{"formula": "TiPd4Au4", "sg": "I4/mmm, No. 139", "xc": "r2SCAN meta-GGA", "states at Fermi level with spin-orbit coupling [per eV per atom]": 0.27}
{"formula": "Pa2PuS6", "sg": "C2/m, No. 12", "xc": "r2SCAN+rVV10", "states at Fermi level with spin-orbit coupling [per eV per atom]": 0.75}
{"formula": "CuPtAsS2", "sg": "Cmc21, No. 36", "xc": "r2SCAN meta-GGA", "states at Fermi level with spin-orbit coupling [per eV per atom]": 0.03}
{"formula": "LaY3Sb4", "sg": "Cmmm", "xc": "r2SCAN+rVV10", "states at Fermi level with spin-orbit coupling [per eV per atom]": 0.10}
{"formula": "Hf3Pt2Al4", "sg": "C2/m, No. 12", "xc": "r2SCAN meta-GGA", "states at Fermi level with spin-orbit coupling [per eV per atom]": 0.50, "cohesive energy with spin-orbit coupling [eV/atom]": 5.58}
{"formula": "SrIrPdSi2", "sg": "I-4m2, No. 119", "xc": "r2SCAN meta-GGA", "states at Fermi level with spin-orbit coupling [per eV per atom]": 0.56}
{"formula": "Y3Au2Ga3", "sg": "Cmcm, No. 63", "xc": "r2SCAN meta-GGA", "states at Fermi level with spin-orbit coupling [per eV per atom]": 0.43}
{"formula": "Sc4FeSb", "sg": "C2/c, No. 15", "xc": "r2SCAN meta-GGA", "states at Fermi level with spin-orbit coupling [per eV per atom]": 0.56}
{"formula": "Sr2PtZn", "sg": "P21/m", "xc": "r2SCAN meta-GGA", "states at Fermi level with spin-orbit coupling [per eV per atom]": 0.56}
{"formula": "ordered W0.5Mo0.5Ge2", "sg": "P4/mmm, No. 123", "xc": "r2SCAN meta-GGA", "states at Fermi level with spin-orbit coupling [per eV per atom]": 0.17}
{"formula": "In3Ga3Sn", "sg": "P63/m, No. 176", "xc": "r2SCAN meta-GGA", "states at Fermi level with spin-orbit coupling [per eV per atom]": 0.44}
{"formula": "Zr3Ir2PdAl3", "sg": "P-62m", "xc": "r2SCAN meta-GGA", "states at Fermi level with spin-orbit coupling [per eV per atom]": 0.44}